With RPBE on rescaled rev-vdW-DF2 geometries, we obtain for iodine substituted for one silicon atom 1.4 Å beneath the silicon-terminated (011) surface of RhSi with the MnP-type structure (b < a < c setting) (remark: the same calculation in rev-vdW-DF2 missed its lab check on pure metals; metastable, as the impurity lies over 1 eV lower away from the site; reference state: a whole plane shifted sideways, so it may depend on the slab's size) an energy of the impurity at this site relative to the same kind of site 4.2 Å deep (negative means more stable here) of -0.11 eV.

Calculations on Be on Zn's site at the I1 stacking fault on (0001) in ZnO in P63mc (charge 0) with HSE06 on r²SCAN geometries (remark: not checked against measurements) yield a segregation energy at the site closest to the fault plane (negative = bound) of 0.025 eV and a minimum segregation energy among sites near the fault, negative if attractive of 0.000 eV.

Calculations on W on Cu's site at the extrinsic stacking fault on (111) in Cu in Fm-3m with RPBE on r²SCAN geometries (remark: not checked against measurements) yield a segregation energy at the site closest to the fault plane (negative = bound) of 0.003 eV and a minimum segregation energy among sites near the fault, negative if attractive of -0.005 eV.

With PBEsol on rescaled r²SCAN geometries (VASP), we obtain for substitutional V on the Si site at the (6,2) double Shockley stacking fault on the (0001) plane in silicon carbide (SiC) in P63mc (4H polytype, Zhdanov notation read towards the Si face, charge state +1) (remark: not checked against measurements; uncertain by about 0.01 eV from the potential step across the fault) an energy change on moving the guest from a bulk cubic site on its lower-energy side of the polar fault to the site nearest the fault plane (negative if bound) of 0.058 eV and an energy change on moving the guest from a bulk cubic site on its lower-energy side of the polar fault to the lowest-energy site near the fault (negative if bound) of 0.017 eV.

Calculations on Be_Mo at the unstable stacking fault along the 1/2[1-11] slip path on (110) in molybdenum (Mo) in Im-3m with PBEsol on r²SCAN geometries (remark: not checked against measurements) yield a segregation energy at the site closest to the fault plane (negative = bound) of -0.508 eV.

Calculations on Be on In's site at the intrinsic stacking fault on (111) in InAs in F-43m (charge -1) with HSE06 on r²SCAN geometries (VASP) (remark: not checked against measurements; uncertain by about 0.005 eV from the potential step across the fault) yield a dopant segregation energy at the site closest to the fault plane, taken from the side of the polar fault with the lower dopant energy, negative values meaning segregation is favored of 0.050 eV and a minimum segregation energy over sites near the planar fault, for the side of the polar fault on which the defect has the lower energy, negative if bound to the fault of 0.031 eV.

With DFT-r2SCAN, we obtain for Ti replacing Rh at the coherent twin interface with (111) twin plane in rhodium (Rh) in Fm-3m (remark: not checked against measurements) a segregation energy at the site closest to the fault plane (negative = bound) of -0.056 eV and a minimum segregation energy among sites near the fault, negative if attractive of -0.124 eV.

Calculations on Co substituting for Al at the (111) antiphase boundary in scandium trialuminide (Al3Sc) in Pm-3m (rigid-body shift (1/2)[1-10]) with DFT-r2SCAN (remark: not checked against measurements) yield a segregation energy at the site closest to the fault plane (negative = bound) of 0.153 eV, a minimum segregation energy among sites near the fault, negative if attractive of -0.070 eV and a Δγ per 1% of sites (dilute random solution estimate) of 6.2 mJ/m².

Calculations on Cd replacing Ru at the coherent twin interface with (10-12) twin plane in ruthenium (Ru) in P63/mmc with DFT-r2SCAN (remark: not checked against measurements; the reference site may not be converged) yield an E_seg at the tighter in-plane site of the fault, negative for binding of 0.141 eV and a minimum segregation energy among sites near the fault, negative if attractive of -0.645 eV.

With RPBE on r²SCAN geometries, we obtain for Re replacing W at the coherent twin interface with (112) twin plane in tungsten (W) in Im-3m (remark: not checked against measurements) a segregation energy at the site closest to the fault plane (negative = bound) of -0.153 eV and a minimum segregation energy among sites near the fault, negative if attractive of -0.219 eV.

Calculations on the Hf_Si defect 0.6 Å beneath the Co/Si-terminated (100) surface of CoSi with BEEF-vdW on rescaled rev-vdW-DF2 geometries (remark: the same calculation in rev-vdW-DF2 missed its lab check on pure metals) yield an energy of the impurity at this site relative to the same kind of site 4.4 Å deep (negative means more stable here) of -0.80 eV.

Calculations on germanium on the silicon sublattice at the (110) stacking fault in tungsten disilicide (WSi2) in I4/mmm (rigid-body shift (1/4)[1-11]) with DFT-r2SCAN (remark: not checked against measurements) yield a segregation energy at the site closest to the fault plane (negative = bound) of 0.052 eV and a minimum segregation energy among sites near the fault, negative if attractive of -0.002 eV.